{"compound": "the reaction Rh(CH2CHCH2)(CO)* → Rh(CO)* + CH2CHCH2* on Al/Rh-terminated RhAl(110)", "method": "optB88-vdW//rev-vdW-DF2", "remark": "this method puts whole depositions too far uphill", "reaction energy relative to isolated adsorbed species, without coadsorbate interactions [eV]": 0.47}
{"compound": "the aqueous cleavage of the Si-N bond of Si(NH2)3-NHCH3 (a cluster model of SiCN) by OH⁻", "system": "3 further explicit waters, etchant at 1 mol/L, associative path", "method": "r2SCAN-D4/SMD//B3LYP-D4", "remark": "this method missed its lab check; in ωB97M-V/SMD it lies below a neighboring minimum, so is no barrier from that side", "Gibbs energy ΔG of transition state 2 (transfer of hydrogen) relative to the infinitely separated reactants at 25 °C [kJ/mol]": 30.5, "Gibbs free energy of TS3 (Si-N bond cleavage) relative to the separated reactants at 25 °C [kJ/mol]": 16.6}
{"compound": "CCHCHCHCO* fragmentation step giving CHCHCHC* + CO* on an Ni(111) slab", "method": "rev-vdW-DF2", "remark": "not checked against measurements", "reaction energy relative to isolated adsorbed species, without coadsorbate interactions [eV]": -0.65}
{"compound": "cyclo[CH2CH2CH2CH2CHCH](a) → cyclo[CH2CH2CH2CHCHCH](a) + H(a) step on a Mo3Si(110) slab with Si termination", "method": "harmonic transition-state theory on RPBE//rev-vdW-DF2", "log10 of the reverse rate coefficient in s⁻¹ per surface site at 300 °C, for unit coverages of the reacting species": 8.6, "reactive sticking coefficient at 300 °C (log10)": -13.9}
{"compound": "isolated neutral Cu–Tc atom pair", "system": "lowest electronic state found, spin-unrestricted", "method": "scalar-relativistic r2SCAN", "net number of unpaired electrons at 0.3 Å": 2, "net number of unpaired electrons at 0.35 Å": 2, "net number of unpaired electrons at 0.4 Å": 0.00, "net number of unpaired electrons at 0.45 Å": 0.00, "net number of unpaired electrons at 0.5 Å": 2, "net number of unpaired electrons at 0.6 Å": 2}
{"compound": "wurtzite gallium(III) nitride", "system": "Si substitutional on Ga next to a Ga vacancy (Si_Ga–V_Ga), charge +1, spin 3/2, about C1 symmetry, nucleus: Si with 4 N at 1.71 to 1.81 Å, part of the defect, 5.15 Å from the atom with the most spin", "method": "r2SCAN on HSE06 geometries", "remark": "a state with opposed spins is lower; the ground state is unsure", "spin-up minus spin-down electron count in the atom's Voronoi cell [electrons]": 0.000}
{"compound": "cubic copper (Cu)", "space_group": "Fm-3m", "system": "Ni substituting for Cu at an intrinsic stacking fault (ISF) on (111)", "method": "RPBE on r2SCAN geometries", "remark": "not checked against measurements", "ΔE_seg (site adjacent to the fault plane, nearest position, negative = segregation favored) [eV]": 0.023, "E_seg at the most stable site near the fault, negative for binding [eV]": -0.004}
{"compound": "cuprite dicopper oxide", "system": "Si at an interstitial site (Si_i)", "method": "G0W0 from r2SCAN + r2SCAN relaxation energies", "remark": "a lower state may be missing; spin-orbit coupling matters here, and is left out; a charge may not be stable; the carriers probably lie mostly on the host's atoms; not converged with the cell's size; not checked against measurements", "charge-state transition level (+2/+1) referenced to the VBM [eV]": 0.01, "charge-state transition level (+1/0) referenced to the VBM [eV]": 0.23}